Calculated properties

CuAu-I ordered InGaAs2 (P-4m2), Sn on In's site, In and Ga in alternate (001) planes (the real alloy is mostly random), charge +1; r2SCAN meta-GGA (remark: such values missed their lab check; one k-point can split like atoms by about 0.3 eV); As 3d core-electron binding energy shift ΔCEBE referenced to defect-free bulk (initial-state model, mean of 4 atoms at a distance of 2.6 Å from the defect centre) 0.55 eV
zinc-blende GaAs (F-43m), interstitial N, charge -1; r2SCAN meta-GGA (remark: such values missed their lab check; one k-point can split like atoms by about 0.3 eV); As 3d core-electron binding energy shift ΔCEBE referenced to defect-free bulk (initial-state model, mean of 2 atoms at a distance of 5.0 Å from the defect centre) -0.33 eV